Crystal & Symmetry & Case & Method & Remark & Result \\
\hline
Au2SnSb2 & R-3m & (10-11) surface, 10.6 Å film & HSE06 & - & density of states within about 0.2 eV of the Fermi energy 0.366 states/eV per atom \\
La$_4$YGa$_5$ & P4/mmm & (101) surface plane, film thickness 14.4 Å & HSE06 & doubtful & density of states within about 0.2 eV of the Fermi energy 0.431 states/eV per atom \\
WPd8 & I4/mmm & - & PBEsol & - & density of states within about 0.2 eV of the Fermi energy 0.798 states/eV per atom \\
MoRuGe & - & (11$\bar{2}$0)-oriented film, film thickness ~8 Å, plane indexed on the ordered lattice, W replacing the outermost Ru atoms & LDA & - & density of states within about 0.2 eV of the Fermi energy 0.705 states/eV per atom \\
VPd$_5$Cu$_4$ & P4/mmm & (101) surface plane, film thickness 11.8 Å & EV93 & - & density of states within about 0.2 eV of the Fermi energy 0.619 states/eV per atom; spin polarisation in the vicinity of the Fermi level 12.57 %; maximum local spin moment 1.555 Bohr magnetons \\
CaLa$_2$Ag$_6$ & P6/mmm & - & vdW-DF-cx & - & density of states within about 0.2 eV of the Fermi energy 0.752 states/eV per atom \\
Nb4V2C3 & P31m & (10-10) surface, 13.7 Å film & HSE06 & - & density of states within about 0.2 eV of the Fermi energy 0.389 states/eV per atom \\
MnCo4Al5 & P4/mmm & - & optPBE-vdW & - & density of states within about 0.2 eV of the Fermi energy 0.468 states/eV per atom; spin polarisation in the vicinity of the Fermi level -18.72 %; maximum local spin moment 1.890 Bohr magnetons \\